Calculated properties

r²SCAN predicts that Fe5CoSi2 in P-4m2 has a near-Fermi-level density of states (DOS, window half-width ≈ 0.4 eV) of 0.593 states/eV per atom, a spin polarisation near the Fermi level of -28.48 % and a largest local magnetic moment (spin contribution) of 2.742 μ_B.